First-principles data

We ran HSE06 on oxygen-vacancy–fluorine complex near the interface of an amorphous HfO2 film on amorphous SiO2 (z = 0.8 Å into amorphous SiO2, with z = 0 at interface 1) (remark: one site in one model; shallow levels aren't counted) and found that its Fermi-level-independent charge state in the band gap of amorphous HfO2 is 1 e.